- GaN, (Be_Ga–F_i) defect complex, charge 0, atom: F with 1 N at 1.54 Å and 1 Be at 1.62 Å, part of the defect: r²SCAN Bader charge of F (ground state) -0.58 e
- GaAs, (Te_As–V_Ga) defect complex, charge 0, spin 1, about C3v symmetry, nucleus: As with 3 Ga at 2.44 to 2.46 Å, with the most spin, mean of 3 alike: PBEsol on HSE06 geometries (remark: the ground state is unsure; probably depends on the cell's size; the isotropic part lacks core polarization; in a test radical the isotropic part was over 25% off the all-electron value) isotropic ⁷⁵As hyperfine coupling a 125 MHz, axial ⁷⁵As hyperfine coupling b (A∥ = a + 2b) 37.6 MHz